Calculated properties

Within r²SCAN, a Ti5Si3 contact on GaN(10-10) is found to have an interfacial energy of 0.67 J m-2.
the orthorhombic MgTi2O5(001)/tetragonal CuPN2(110) heterojunction was studied in r²SCAN+rVV10 with HSE06 band edges, where its valence-band offset (film minus the substrate) equals -1.86 eV and its conduction-band offset (film minus the substrate) equals -0.69 eV.
Within r²SCAN, the Bi3Hf/amorphous HfO2 interface (remark: a learned potential made the glass; this method failed a lab check: effective work function on HfO₂) is found to have a gate electrode EWF of 3.804 eV.
Within r²SCAN, a PdCoO2 contact on 6H-SiC(000-1) is found to have an interfacial energy of -2.61 J m-2.
the cubic Ni3Si(110)/tetragonal CuAlTe2(110) interface was studied in r²SCAN+rVV10 (remark: this method failed a lab check: work of separation), where its interfacial work of separation equals 2.49 J m-2.
Within r²SCAN+rVV10, the RuAl(110)/MoSSe monolayer (S side down) junction is found to have a work per unit area to rigidly separate the interface of 1.649 J m-2, an interlayer distance of 2.249 Å, a WF of the contact of 4.835 eV and a vacuum level (VL) shift due to the added sheet of -0.562 eV.
Fm-3m Fe3Si(111) on R-3m Bi2Te3(0001) was studied in r²SCAN+rVV10 (remark: this method failed a lab check: work of separation), where its interfacial work of separation equals 2.19 J m-2.
Within r²SCAN+rVV10, a film of Pt(001) on Ni2Si(210) is found to have an interfacial distance of 1.24 Å.